Simulation summary

Task: estimate the HSE result for Si on C's site next to interstitial H in 4H-SiC in P63mc (4H polytype, charge 0, spin 1/2, on the hexagonal site of C, about Cs symmetry, nucleus: C with 4 Si at 1.87 to 1.89 Å, 3.61 Å from the atom with the most spin) (remark: this charge is never the stable one).
Answer: smallest-magnitude principal value of the ¹³C hyperfine tensor 36.4 MHz, intermediate-magnitude principal value of the ¹³C hyperfine tensor 36.7 MHz, largest-magnitude principal component of the carbon-13 HFC tensor 48.8 MHz and core contribution to A_iso(¹³C) -3.66 MHz